| Crystal | Space group | System | Functional | Electron affinity [eV] |
|---|---|---|---|---|
| Cu2GeS2Te(1 0 0) surface | Imm2 | 7.8 Å film | HSE06 hybrid DFT | 4.4 |